First-principles data

ordered GeZr0.5Ti0.5O3 (P4mm, no. 99) by DFT (PBEsol) -> formation energy -2.31 eV per atom
ordered Ba0.5Sr0.5HfO3 (P4/mmm, no. 123), -1% [001] uniaxial strain by DFT (PBE) (remark: doubtful) -> hole mass (harmonic mean over directions) 1.211 m_e